Calculated properties

With HISS, we obtain for a freestanding sheet of monoclinic MgMn2Cl6 [C2/m] (1 layer) (remark: not the ground state) a net magnetization of 1.11 μB per atom.
Calculations on a substitutional Pb impurity at the Ge site (Pb_Ge) in A15 Nb3Ge (1 in 8) with SCAN+rVV10 (remark: doubtful: it includes the strain energy of another functional's geometry) yield a ΔE_sub of 1.41 eV.